{"formula": "amorphous In-Ga-Zn-O (In:Ga:Zn = 3:1:1)", "case": "O atom (bonded to 2 In, 1 Ga and 1 Zn; 3.55 Å from the defect) at an O vacancy (charge 0; the missing O was bonded to 3 In and 1 Zn; nearest metals In at 2.0 Å, In at 2.1 Å, Zn at 2.5 Å, In at 2.7 Å and Zn at 2.9 Å)", "xc": "HSE06 on r2SCAN geometries", "remark": "such values missed their lab check; a learned potential made the glass; it may ionize in a larger cell; the sign means little, as η is near 1", "¹⁷O NMR quadrupolar coupling parameter C_Q [MHz]": -2.23}
{"formula": "amorphous In-Ga-Zn-O (In:Ga:Zn = 2:1:2)", "case": "O atom (bonded to 1 In, 1 Ga and 2 Zn; 3.54 Å from the defect) at interstitial H (charge -1; as a hydroxyl; nearest metals In at 2.7 Å, Zn at 2.7 Å, Zn at 2.7 Å, Ga at 2.9 Å and Zn at 3.0 Å)", "xc": "r2SCAN meta-GGA", "remark": "such values missed their lab check; a learned potential made the glass; metals trap two of the electrons, and in HSE06 such forms are almost never as stable as charge +1; includes a lasting rearrangement of the glass", "¹⁷O NMR quadrupolar coupling parameter C_Q [MHz]": -2.71, "asymmetry parameter of the nuclear quadrupole interaction": 0.45}
{"formula": "a-In-Ga-O (cation ratio In:Ga = 1:2)", "case": "O atom (bonded to 3 In and 1 Ga; 3.74 Å from the defect) at interstitial H (charge -1; as H on metal; nearest metals Ga at 1.5 Å, Ga at 1.9 Å, Ga at 2.8 Å, In at 3.0 Å and Ga at 3.1 Å)", "xc": "r2SCAN meta-GGA", "remark": "such values missed their lab check; a learned potential made the glass; usually not the lowest form at this charge", "¹⁷O NMR quadrupolar coupling parameter C_Q [MHz]": 1.32, "asymmetry parameter of the nuclear quadrupole interaction": 0.87}
{"formula": "amorphous In-Ga-Zn-O (In:Ga:Zn = 5:1:6)", "case": "O atom (bonded to 4 In; 3.08 Å from the defect) at an O vacancy holding two H (charge 0; as two H on metals; the missing O was bonded to 1 In and 2 Zn; nearest metals Zn at 1.9 Å, In at 2.1 Å, Zn at 2.1 Å, Zn at 2.8 Å and Zn at 3.0 Å)", "xc": "LAK on r2SCAN geometries", "remark": "such values missed their lab check; a learned potential made the glass; includes a lasting rearrangement of the glass", "¹⁷O NMR quadrupolar coupling parameter C_Q [MHz]": -1.79}